Computed values

## NiCl2 (nickel dichloride) (space group P-3m1)
HSEsol results
magnetic moment per atom: 0.67 μ_B/atom

## NiAg (space group R-3m), on the lattice of NiCu
DFT (PBEsol) results
magnetic moment per atom: 0.00 μ_B/atom

## KCoO2 (potassium cobalt oxide) (space group I-4), (001) in-plane biaxial strain of +0.75%
PBEsol+U results
magnetic moment per atom: 0.00 μ_B/atom

## CaNi2 intermetallic (space group Fd-3m), using the CaPd2 cell parameters
r2SCAN meta-GGA results
magnetic moment per atom: 0.20 μ_B/atom